DFT results

r2SCAN predicts that an O atom (bonded to 2 In and 1 Ga at 1.86 to 2.20 Å) in amorphous InGaZnO4 (a-InGaZnO4) (no defects, quench #8) (remark: such values missed their lab check; a learned potential made the glass) has a ¹⁷O quadrupolar coupling constant C_Q of 4.78 MHz and a quadrupolar asymmetry parameter η_Q of 0.30.